{"compound": "MnFeO3", "space_group": "Ibca, orthorhombic", "method": "r2SCAN+U", "elastic shear modulus [GPa]": 81, "Young's modulus of elasticity [GPa]": 212}